HSE06 ΔSCF on r2SCAN geometries run on CdTe, Os-for-Cd substitution, charge +2, atom: Te with 1 Os at 2.55 Å and 3 Cd at 2.99 Å, 2.6 Å from the defect (remark: such values missed their lab check, which had only other elements) finished: Te 3d binding energy shift with respect to the pristine bulk = 1.05 eV